DFT results

1T-HfS2 (space group P-3m1), Ga on Hf's site / DD-RSH-CAM (remark: this method missed its lab check) / most positive stable charge state 1 e / lowest thermodynamically stable charge state -1 e
YAG (Y3Al5O12), Y-site W (WY) / DD-RSH-CAM / most positive stable charge state 3 e
periclase (MgO), Mg-site Cr (CrMg) / DD-RSH-CAM (remark: this method missed its lab check) / most positive stable charge state 2 e / lowest thermodynamically stable charge state -1 e
α-GeTe, Ge-site Li (LiGe) / HSE06 hybrid DFT (remark: this method missed its lab check) / most positive stable charge state 0.00 e / lowest thermodynamically stable charge state -1 e
ordered GeSe0.75S0.25 (space group P-1), Cl at an interstitial site (Cl_{i}), an ordered alloy / r2SCAN+rVV10 with HSE06 band edges (remark: a lower state may be missing) / most positive stable charge state 1 e / lowest thermodynamically stable charge state -1 e
wurtzite CdSe (space group P6_3mc), Cd-site Ti (TiCd) / r2SCAN+rVV10 with HSE06 band edges (remark: this method missed its lab check) / most positive stable charge state 2 e / lowest thermodynamically stable charge state 0.00 e
wurtzite GaN (space group P63mc), interstitial O / HSE06 hybrid DFT (remark: a lower state may be missing; this method missed its lab check) / most positive stable charge state 1 e / lowest thermodynamically stable charge state -2 e
wurtzite AlN (space group P63mc), interstitial Pt / r2SCAN with HSE06 band edges (remark: a lower state may be missing; a further charge may be stable) / most positive stable charge state 4 e / lowest thermodynamically stable charge state -2 e
CuAu-ordered Ga0.5Al0.5As (space group P-4m2), Ga-site Ag (AgGa), an ordered alloy / HSE06 hybrid DFT (remark: a charge may not be stable) / most positive stable charge state 1 e
PbZrO3 (space group Pbam), Mg on Pb's site, on the 4g site with 4 O neighbours at a mean 2.50 Å / DD-RSH-CAM / most positive stable charge state 2 e / lowest thermodynamically stable charge state -2 e
zinc blende AlAs (space group F-43m), As-site Cl (ClAs) / DD-RSH-CAM / most positive stable charge state 2 e / lowest thermodynamically stable charge state 0.00 e
3R-MoS2, Zn at an interstitial site (Zn_{i}) / HSE06 hybrid DFT (remark: a further charge may be stable; a lower state may be missing; this method missed its lab check) / most positive stable charge state 2 e / lowest thermodynamically stable charge state 0.00 e
t-ZrO2, Zr-site Sn (SnZr) / r2SCAN with HSE06 band edges (remark: a further charge may be stable) / most positive stable charge state 0.00 e / lowest thermodynamically stable charge state -2 e
monoclinic HfO2 (space group P2_1/c), H at an interstitial site (H_{i}) / DD-RSH-CAM (remark: a lower state may be missing; this method missed its lab check) / most positive stable charge state 1 e / lowest thermodynamically stable charge state -1 e
zinc blende GaAs, Ta at an interstitial site (Ta_{i}) / HSE06 hybrid DFT (remark: a lower state may be missing; this method missed its lab check) / most positive stable charge state 2 e / lowest thermodynamically stable charge state 0.00 e
vacancy of W beside O on Se's site in free-standing monolayer 2H-WSe2 / dielectric-dependent range-separated hybrid r2SCAN / maximum stable charge state 1 e / minimum stable charge state -2 e
GeSi3 (space group P-4m2), Ag on Ge's site, an ordered alloy / HSE06 hybrid DFT (remark: this method missed its lab check) / most positive stable charge state 1 e / lowest thermodynamically stable charge state -1 e
diamond cubic Si (space group Fd-3m), Y substitutional (YSi) / r2SCAN with HSE06 band edges (remark: this method missed its lab check) / most positive stable charge state 1 e / lowest thermodynamically stable charge state -1 e
rutile TiO2, Ti-site B (BTi) / DD-RSH-CAM (remark: this method missed its lab check) / most positive stable charge state 3 e / lowest thermodynamically stable charge state -1 e
rhombohedral Sb2Te3 (space group R-3m), Sb-site Na (NaSb) / r2SCAN+rVV10 with HSE06 band edges (remark: a further charge may be stable; this method missed its lab check) / most positive stable charge state 0.00 e / lowest thermodynamically stable charge state -2 e
B-Ta2O5 (space group C2/c), interstitial Mg / DD-RSH-CAM (remark: a lower state may be missing; a further charge may be stable; this method missed its lab check) / most positive stable charge state 2 e / lowest thermodynamically stable charge state 0.00 e
ordered In0.75Al0.25As (space group P-43m), In-site Ge (GeIn), an ordered alloy / HSE06 hybrid DFT (remark: this method missed its lab check) / most positive stable charge state 1 e / lowest thermodynamically stable charge state 0.00 e
ordered Ga0.125Al0.875N (space group Cm), C at an interstitial site (C_{i}), an ordered alloy / r2SCAN with HSE06 band edges (remark: a lower state may be missing) / most positive stable charge state 4 e / lowest thermodynamically stable charge state -2 e
2H-WS2 (space group P6_3/mmc), W-site La (LaW) / DD-RSH-CAM (remark: this method missed its lab check) / most positive stable charge state 0.00 e